Computed values

compound & symmetry & theory & calculated minimum direct band gap [eV] & calculated band gap with SOC [eV] & calculated min. direct gap (incl. SOC) [eV] \\
\hline
BaPb$_{2}$Cl$_{6}$ & P$\bar{3}$1m & HSE06 & 4.56 & 3.93 & 3.93 \\